First-principles data

an O vacancy decorated with 2 H near the interface of amorphous SiO2 on amorphous InGaZnO4 (model no. 2) (z = 1.2 Å into amorphous InGaZnO4, with z = 0 at interface 1) was studied in HISS (remark: one site in one model; the defect moves or rebonds away from this site; a nearby site is lower; a lower structure may be missing; the passivant doesn't stay bonded at the defect; includes a wider rearrangement of the stack; not checked against measurements), where its EB (positive = exothermic binding) from 2 atomic H, same charge +2 on both sides of the reaction equals 4.15 eV.